We ran optB88-vdW on scandium dioxide (C2/m) and found that its calculated band gap is 3.45 eV.